Calculated properties

compound, symmetry, functional, density [g/cm³], energy above competing phases [meV/atom], cohesive energy [eV/atom]
InTiSBr5, No. 7, r2SCAN+rVV10, 4.35, 30, 3.43